DFT results

## Ca3S4Sb2Te2 [R-3m, #166], -1.5% biaxial strain in the (0001) plane
MACE-MPA-0+D3(BJ) (machine-learned potential) results
lowest optical phonon at the zone centre (negative if imaginary): 30.98 cm⁻¹

## w-AlN, -1% uniaxial strain along [0001]
r²SCAN results
lowest optical phonon at the zone centre (negative if imaginary): 252.3 cm⁻¹
mean lattice thermal conductivity at 300 K: 341.2 W/(m K)
lattice thermal conductivity across the c axis at 300 K: 352.6 W/(m K)
lattice thermal conductivity along the c axis at 300 K: 318.5 W/(m K)
mean lattice thermal conductivity at 300 K with a single isotope of each element: 341.6 W/(m K)
experiment: unstrained AlN (P63mc): thermal conductivity 285 W/(m K) (300 K), thermal conductivity 250 W/(m K) (ceramic); unstrained AlN (hexagonal, P63mc): thermal conductivity 285 W/(m K)

## PtAu5 [Cmmm]
HSE06 results
lowest optical phonon at the zone centre (negative if imaginary): 67.48 cm⁻¹

## As4In5Sb [R3m, #160]
MACE-MPA-0 (machine-learned potential) results
lowest optical phonon at the zone centre (negative if imaginary): 26.56 cm⁻¹

## HfN4Ti2W [Pmm2, #25]
SevenNet-0 (machine-learned potential) results
lowest optical phonon at the zone centre (negative if imaginary): 90.17 cm⁻¹

## β-HfMo2O8 [C2/c, #15], +2% biaxial strain in the (001) plane, other dimensions held
r²SCAN results
lowest optical phonon at the zone centre (negative if imaginary): 69.05 cm⁻¹

## CaBiAsO6 [P312]
r2SCAN+D3(BJ) results
lowest optical phonon at the zone centre (negative if imaginary): 104.1 cm⁻¹
mean electronic relative permittivity: 3.955
long-wavelength refractive index (mean over directions): 1.989
birefringence (extraordinary less ordinary index): -0.315

## tolovkite (IrSbS) [P213]
r2SCAN+D3(BJ) results
lowest optical phonon at the zone centre (negative if imaginary): 111.0 cm⁻¹
mean electronic relative permittivity: 14.42
long-wavelength refractive index (mean over directions): 3.798
birefringence (extraordinary less ordinary index): 0.000

## Ga3Ru2 [I4/mmm, #139]
HSE06 results
lowest optical phonon at the zone centre (negative if imaginary): 112.7 cm⁻¹

## Au2Cu2SbSn [R3m, #160]
PET-OMAD-S (machine-learned potential) results
lowest optical phonon at the zone centre (negative if imaginary): 42.47 cm⁻¹

## HfZr2 [P6/mmm, #191]
PBEsol results
lowest optical phonon at the zone centre (negative if imaginary): 89.82 cm⁻¹
resistivity from phonons at 300 K (in the basal plane): 31.46 μΩ cm
resistivity from phonons at 300 K (along c): 26.17 μΩ cm
electron-phonon coupling constant λ: 0.424
electrons' mean free path at 300 K: 5.075 nm

## AsCuNa2 [Cmcm, #63], -2% uniaxial strain along [001]
r²SCAN results
lowest optical phonon at the zone centre (negative if imaginary): 95.11 cm⁻¹

## InGaPSb [P3m1]
PBEsol results
lowest optical phonon at the zone centre (negative if imaginary): 43.00 cm⁻¹

## Mo3S4SeTe [Cm], at 4 GPa
r2SCAN+D3(BJ) results
lowest optical phonon at the zone centre (negative if imaginary): 100.7 cm⁻¹

## AuIn3Pd2 [P-3m1, #164]
r²SCAN results
lowest optical phonon at the zone centre (negative if imaginary): 45.71 cm⁻¹

## BrCl3S2Sr4 [Cm, #8]
PBEsol results
lowest optical phonon at the zone centre (negative if imaginary): 62.46 cm⁻¹
mean electronic relative permittivity: 3.425
long-wavelength refractive index (mean over directions): 1.851